Calculated properties

formula, space group, case, theory, remark, formation energy with the Fermi level at midgap [eV]
cuprite (Cu2O), -, "Li_Cu, under the most favorable growth conditions for the defect", r2SCAN with HSE06 band edges, -, 0.32
ordered Cd0.75Zn0.25Te, "P-43m, cubic", "Li_Zn, under the most favorable growth conditions for the defect", r2SCAN+rVV10 with HSE06 band edges, -, 0.07
CuP2Se, Pbca, "Sb on Se's site, in the growth that favours it most", r2SCAN+rVV10 with HSE06 band edges, further charges may be stable, 1.39
MgTa2Ir3Sb3, Cc, "Se on Sb's site, site 4a at 0.27 0.42 0.75, in the growth that favours it most", r2SCAN with HSE06 band edges, -, 2.48
Al3BC3, "P6_3cm, hexagonal", "Al_B, 4b site at fractional coordinates 1/3, 2/3, 0.26, optimal growth conditions for forming this defect", r2SCAN with HSE06 band edges, further charges may be stable, 1.91
GeAsSe, "Pnna, orthorhombic", "V_As, under the most favorable growth conditions for the defect", r2SCAN+rVV10 with HSE06 band edges, -, 1.88
K3Na2SnP3, Cmce, "K on Na's site, site 8d at 0.24 0 0, in the growth that favours it most", r2SCAN+rVV10 with HSE06 band edges, -, 0.56
Li2HPO3·H2O, P21/c, "Cl on O's site, site 4e at 0.26 0.14 0.25, in equilibrium with the phases into which the crystal would decompose", r2SCAN+rVV10 with HSE06 band edges, -, 0.59
MgZnSe2, R3m, "Mg vacancy, in the growth that favours it most", r2SCAN+rVV10 with HSE06 band edges, -, 1.55
GaAlSb₂, R3m, "Tm at the Ga position, growth conditions most conducive to defect formation", r2SCAN+rVV10 with HSE06 band edges, -, 2.20
AgGaTeSe, "Cc, monoclinic", "Si_Ga, under the most favorable growth conditions for the defect", r2SCAN+rVV10 with HSE06 band edges, further charges may be stable, 0.71
kesterite Cu2ZnSnS4, -, "Cu_Zn, under the most favorable growth conditions for the defect", r2SCAN with HSE06 band edges, -, 0.19
SiSeS, C2/m, "Al on Si's site, in the growth that favours it most", r2SCAN+rVV10 with HSE06 band edges, further charges may be stable, 0.30
Cu2CdGeTe2Se2, "Fmm2, orthorhombic", "N_Se, under the most favorable growth conditions for the defect", r2SCAN+rVV10 with HSE06 band edges, -, 2.63
LaAg3P2S8, "C2/c, monoclinic", "Mg_La, under the most favorable growth conditions for the defect", r2SCAN with HSE06 band edges, -, 0.02
gamma-GaSe, "R3m, rhombohedral", "I_Se, 3a site at x = 0, y = 0, z = 0.29, growth conditions giving the lowest defect formation energy", r2SCAN+rVV10 with HSE06 band edges, -, 1.43